Computed values

## La3InO6 (space group Cmc21), (010)-oriented surface, 2 O termination above O and In, from the bulk band edges
r2SCAN results
E_vac − E_CBM: 2.95 eV